| Crystal | Symmetry | System | Method | Remark | Result |
|---|---|---|---|---|---|
| Ca5S4Se | C2/m | +1.5% shear strain between [001] and [010] | DFT-PBEsol | - | hole mass (harmonic mean over directions) 0.491 m_e; energy relative to the unstrained cell 0.776 meV/atom; shear stress 0.721 GPa |
| C$_{10}$H$_{4}$F$_{2}$O$_{2}$Se | Pnma | - | PBEsol+D3(BJ) | doubtful: it includes the strain energy of another functional's geometry | formation energy -0.23 eV/atom |
| Fe$_{2}$Mo$_{3}$ | P4/mmm | - | SevenNet-l3i5 (machine-learned potential) | - | formation energy 0.06 eV/atom |
| MoTaSSe$_{3}$ | P3m1 | - | DFT (LDA) | doubtful: it includes the strain energy of another functional's geometry | formation energy -0.74 eV/atom |